DFT results

bare W(110), MoOCl4 adsorbed on a full inhibitor layer of acetylacetone (enol) (bound by Hacac → C5H7O2* + ½ H2; 2.7 per nm²), less one molecule per cell,, 1.48 nm² cell by transition-state theory on r²SCAN+rVV10 (remark: not checked against measurements; with estimated vibrations) → Arrhenius activation energy of molecular desorption (400 °C) 5.98 eV, log10 of the prefactor of molecular desorption in s⁻¹ (400 °C) 18.0, log10 of the rate constant of molecular desorption in s⁻¹ (250 °C) -39.7, log10 of the rate constant of molecular desorption in s⁻¹ (400 °C) -26.8, log10 of the rate constant of molecular desorption in s⁻¹ (550 °C) -18.7